{"compound": "hexagonal GdGaAl", "space_group": "P-6m2, no. 187", "method": "r²SCAN", "density [g/cm^3]": 6.45, "E_hull (compound itself excluded from the hull) [meV atom⁻¹]": 27, "cohesive energy per atom [eV atom⁻¹]": 4.11, "D(E_F) [per eV per atom]": 0.41}
{"compound": "cubic ordered InSb0.25As0.75", "space_group": "P-43m, no. 215", "system": "nitrogen interstitial", "method": "the study of a defect (r2SCAN+rVV10, against HSE06's band edges)", "defect formation energy at mid-gap under the most favorable growth conditions [eV]": 3.40, "midgap interstitial formation energy E_form relative to the elemental phase [eV]": 2.37}